{"compound": "Co substituting for Al at the Σ3 (111)[1-10] symmetric tilt grain boundary in CsCl-type RuAl", "system": "1.62 solute atoms per nm²", "method": "r²SCAN + Landauer transport", "remark": "this method missed its lab check on pure metals' clean boundaries; what a magnetic solute adds depends strongly on the functional; may not be converged", "specific resistance added to the clean boundary's [fΩ m²]": 0.35, "specific resistance [fΩ m²]": 1.86, "mean electron reflection probability [%]": 72.1, "Landauer conductance per area [×10¹⁵ S/m²]": 0.3881}
{"compound": "interstitial B at the θ-CuAl2 (101)[010] symmetric tilt grain boundary", "system": "areal solute density 1.08 atoms/nm²", "method": "r²SCAN + Landauer transport", "remark": "this method missed its lab check on pure metals' clean boundaries; a lower structure of the clean boundary exists; may not be converged", "specific resistance added to the clean boundary's [fΩ m²]": 0.066, "specific resistance [fΩ m²]": 0.734, "mean electron reflection probability [%]": 41.8, "Landauer conductance per area [×10¹⁵ S/m²]": 0.5690}
{"compound": "substitutional Cl on the Al site at the Σ7(321)[-111] symmetric tilt grain boundary in CsCl-type NiAl", "system": "areal solute density 3.26 atoms/nm²", "method": "PBEsol + Landauer transport", "remark": "the same calculation in r2SCAN missed its lab check on pure metals' clean boundaries; the solute changed the boundary's structure; may not be converged", "specific resistance added to the clean boundary's [fΩ m²]": 0.232, "specific resistance [fΩ m²]": 0.941, "mean electron reflection probability [%]": 49.7, "Landauer conductance per area [×10¹⁵ S/m²]": 0.5279}
{"compound": "Mn at the Σ11 (113) symmetric tilt boundary about [1-10] in fcc Ir", "system": "sitting substitutionally on Ir positions, solute excess counted as 1.17 solute atoms per nm²", "method": "r²SCAN + Landauer transport", "remark": "this method missed its lab check on pure metals' clean boundaries; what a magnetic solute adds depends strongly on the functional; may not be converged", "specific resistance added to the clean boundary's [fΩ m²]": 0.053, "specific resistance [fΩ m²]": 0.337, "mean electron reflection probability [%]": 40.7, "Landauer conductance per area [×10¹⁵ S/m²]": 1.207}
{"compound": "Al substituting for Sc at the asymmetric 35.4° grain boundary (1 -4 1)/(-11 -4 5) (Σ27) in L12 Al3Sc", "system": "antisite coverage 3.76 atoms/nm², most stable arrangement identified", "method": "PBEsol + Landauer transport", "remark": "the same calculation in r2SCAN missed its lab check on pure metals' clean boundaries; includes any change in the boundary's own structure", "specific resistance added to the clean boundary's [fΩ m²]": -0.026}
{"compound": "B at the Σ3 (112)[1-10] symmetric tilt grain boundary in fcc Rh", "system": "interstitial, 5.65 solute atoms per nm²", "method": "PBEsol + Landauer transport", "remark": "the same calculation in r2SCAN missed its lab check on pure metals' clean boundaries; the functionals differ widely on the added resistance; may not be converged", "specific resistance added to the clean boundary's [fΩ m²]": 0.005, "specific resistance [fΩ m²]": 0.391, "mean electron reflection probability [%]": 47.3, "Landauer conductance per area [×10¹⁵ S/m²]": 1.210}
{"compound": "Co substituting for Si at the Σ5 (310)[001] symmetric tilt grain boundary in fluorite CoSi2", "system": "areal solute density 1.12 atoms/nm²", "method": "LAK + Landauer transport", "remark": "the same calculation in r2SCAN missed its lab check on pure metals' clean boundaries; a lower structure may exist; may not be converged", "specific resistance added to the clean boundary's [fΩ m²]": 0, "specific resistance [fΩ m²]": 2.48, "mean electron reflection probability [%]": 66.1, "Landauer conductance per area [×10¹⁵ S/m²]": 0.2669}
{"compound": "hcp Ru (11-21)[1-100] symmetrical tilt grain boundary containing C", "system": "interstitial, 4.77 solute atoms/nm²", "method": "LAK + Landauer transport", "remark": "the same calculation in r2SCAN missed its lab check on pure metals' clean boundaries", "specific resistance added to the clean boundary's [fΩ m²]": 0.255, "specific resistance [fΩ m²]": 0.654, "mean electron reflection probability [%]": 50.7, "Landauer conductance per area [×10¹⁵ S/m²]": 0.7758}
{"compound": "interstitial O at the (111) twin boundary in MnP-type NiSi", "system": "0.88 solute atoms per nm²", "method": "r²SCAN + Landauer transport", "remark": "this method missed its lab check on pure metals' clean boundaries; may not be converged", "specific resistance added to the clean boundary's [fΩ m²]": 0.040, "specific resistance [fΩ m²]": 1.59, "mean electron reflection probability [%]": 49.3, "Landauer conductance per area [×10¹⁵ S/m²]": 0.3101}
{"compound": "N solute at the Σ9 (114)[1-10] STGB in bcc Mo", "system": "interstitial, 4.75 solute atoms/nm²", "method": "LAK + Landauer transport", "remark": "the same calculation in r2SCAN missed its lab check on pure metals' clean boundaries", "specific resistance added to the clean boundary's [fΩ m²]": 0.214, "specific resistance [fΩ m²]": 1.17, "mean electron reflection probability [%]": 58.1, "Landauer conductance per area [×10¹⁵ S/m²]": 0.4964}
{"compound": "S at the Σ9 (111)/(-1-15)[1-10] asymmetric tilt grain boundary in fcc Cu", "system": "substituting for Cu, 3.01 solute atoms per nm²", "method": "PBEsol + Landauer transport", "remark": "the same calculation in r2SCAN missed its lab check on pure metals' clean boundaries; a lower structure may exist; may not be converged", "specific resistance added to the clean boundary's [fΩ m²]": 0.218, "specific resistance [fΩ m²]": 0.361, "mean electron reflection probability (incident from the (111) grain) [%]": 28.3, "mean electron reflection probability (incident from the (-1-15) grain) [%]": 29.5, "Landauer conductance per area [×10¹⁵ S/m²]": 0.7989}
{"compound": "Mg substituting for Ti at the (011) twin boundary in C54 TiSi2", "system": "solute coverage 0.88 nm⁻², axes a < b < c", "method": "PBEsol + Landauer transport", "remark": "the same calculation in r2SCAN missed its lab check on pure metals' clean boundaries; may not be converged", "specific resistance added to the clean boundary's [fΩ m²]": 0.347, "specific resistance [fΩ m²]": 1.13, "mean electron reflection probability [%]": 40.9, "Landauer conductance per area [×10¹⁵ S/m²]": 0.3615}
{"compound": "P-decorated Σ3 (111)[1-10] STGB of BCC W", "system": "interstitial, 1.44 solute atoms/nm²", "method": "LAK + Landauer transport", "remark": "the same calculation in r2SCAN missed its lab check on pure metals' clean boundaries; the functionals differ widely on the added resistance; may not be converged", "specific resistance added to the clean boundary's [fΩ m²]": 0, "specific resistance [fΩ m²]": 1.68, "mean electron reflection probability [%]": 55.3, "Landauer conductance per area [×10¹⁵ S/m²]": 0.3295}
{"compound": "Cu substituting for Si at the (112)[1-10] symmetric tilt grain boundary in C11b MoSi2", "system": "2.44 solute atoms per nm²", "method": "LAK + Landauer transport", "remark": "the same calculation in r2SCAN missed its lab check on pure metals' clean boundaries; may not be converged; sensitive to the cell, as the crystal has few channels", "specific resistance added to the clean boundary's [fΩ m²]": 11.4, "specific resistance [fΩ m²]": 27.7, "mean electron reflection probability [%]": 76.3, "Landauer conductance per area [×10¹⁵ S/m²]": 0.02752}
{"compound": "H at the Σ11 (113) symmetric tilt boundary about [1-10] in fcc Al", "system": "interstitial, 7.56 solute atoms/nm²", "method": "r²SCAN + Landauer transport", "remark": "this method missed its lab check on pure metals' clean boundaries; may not be converged", "specific resistance added to the clean boundary's [fΩ m²]": 0.091, "specific resistance [fΩ m²]": 0.438, "mean electron reflection probability [%]": 38.6, "Landauer conductance per area [×10¹⁵ S/m²]": 0.8825}